First-principles data

formula	space group	method	Hill shear modulus [GPa]	Young's modulus E in the Hill approximation [GPa]	Hill-averaged Poisson ratio	polycrystalline P-wave velocity [km s⁻¹]	isotropic aggregate V_S [km s⁻¹]	Debye temperature from elastic wave velocities [K]
Ir3PtAl4	P2/m	PET-MAD-S 1.6 (machine-learned potential)	89.93	233.1	0.296	4.887	2.630	362.4